At the HSEsol+SOC level, MgCdZnTe₃(100) (space group Imm2) (thickness t = 8.9 Å) (remark: doubtful: it includes the strain energy of another functional's geometry) shows a γ_surf of 0.32 J m⁻².
According to SevenNet-0 (machine-learned potential), TaRuCoZn(110) (space group F4̄3m) (thickness t = 16.9 Å) has a γ_surf of 1.66 J m⁻².
At the HSE03 level, ScAg₄(110) (space group I4/m) (thickness t = 9.2 Å) (remark: doubtful: it includes the strain energy of another functional's geometry) shows a γ_surf of 1.17 J m⁻².
At the HSE level, the (100) surface of WCrB (space group Immm) (9.1 Å film) (remark: doubtful: it includes the strain energy of another functional's geometry) shows a γ_surf of 4.36 J m⁻².